Computed values

an isolated pair of neutral Sc and Lu atoms, lowest electronic state found, head-on collision, by centre-of-mass energy
functional: scalar-relativistic LDA
remark: not checked against measurements
minimum internuclear distance at a collision energy of 1000 eV: 0.605 Å
minimum internuclear distance at a collision energy of 3000 eV: 0.4338 Å

pair of neutral Li and Sr atoms in vacuum, lowest state found, head-on (180° c.m. scattering), c.m. energies
functional: scalar-relativistic Hartree-Fock
remark: not checked against measurements
minimum internuclear distance at a collision energy of 1000 eV: 0.3031 Å
minimum internuclear distance at a collision energy of 3000 eV: 0.1745 Å

an isolated pair of neutral Rh and Te atoms, lowest electronic state found, head-on collision, by centre-of-mass energy
functional: scalar-relativistic MP2
remark: not checked against measurements; far from CCSD(T), as second order isn't enough
minimum internuclear distance at a collision energy of 3 eV: 1.783 Å
minimum internuclear distance at a collision energy of 10 eV: 1.650 Å

pair of neutral Be and Y atoms in vacuum, lowest state found, head-on (180° c.m. scattering), c.m. energies
functional: scalar-relativistic ωB97M-V
remark: not checked against measurements
minimum internuclear distance at a collision energy of 1 eV: 2.045 Å
minimum internuclear distance at a collision energy of 3 eV: 1.760 Å
minimum internuclear distance at a collision energy of 10 eV: 1.346 Å
minimum internuclear distance at a collision energy of 30 eV: 1.062 Å
minimum internuclear distance at a collision energy of 100 eV: 0.781 Å
minimum internuclear distance at a collision energy of 300 eV: 0.543 Å

pair of neutral Xe and Cs atoms in vacuum, lowest state found, head-on (180° c.m. scattering), c.m. energies
functional: scalar-relativistic LDA
remark: not checked against measurements
minimum internuclear distance at a collision energy of 1 eV: 2.847 Å
minimum internuclear distance at a collision energy of 3 eV: 2.528 Å
minimum internuclear distance at a collision energy of 10 eV: 2.145 Å
minimum internuclear distance at a collision energy of 30 eV: 1.780 Å
minimum internuclear distance at a collision energy of 100 eV: 1.375 Å
minimum internuclear distance at a collision energy of 300 eV: 1.044 Å

pair of neutral As and Ir atoms in vacuum, lowest state found, head-on (180° c.m. scattering), c.m. energies
functional: scalar-relativistic MP2
remark: not checked against measurements; lacks spin-orbit coupling, which matters here
minimum internuclear distance at a collision energy of 1 eV: 1.686 Å
minimum internuclear distance at a collision energy of 3 eV: 1.642 Å
minimum internuclear distance at a collision energy of 10 eV: 1.535 Å
minimum internuclear distance at a collision energy of 30 eV: 1.372 Å
minimum internuclear distance at a collision energy of 100 eV: 1.143 Å
minimum internuclear distance at a collision energy of 300 eV: 0.912 Å

an isolated pair of neutral Li and Pb atoms, lowest electronic state found, head-on collision, by centre-of-mass energy
functional: scalar-relativistic r2SCAN
remark: not checked against measurements
minimum internuclear distance at a collision energy of 300 eV: 0.567 Å
minimum internuclear distance at a collision energy of 1000 eV: 0.3669 Å
minimum internuclear distance at a collision energy of 3000 eV: 0.2284 Å

an isolated pair of neutral Xe and Tl atoms, lowest electronic state found, head-on collision, by centre-of-mass energy
functional: scalar-relativistic CCSD(T)
remark: not checked against measurements
minimum internuclear distance at a collision energy of 300 eV: 1.058 Å
minimum internuclear distance at a collision energy of 3000 eV: 0.579 Å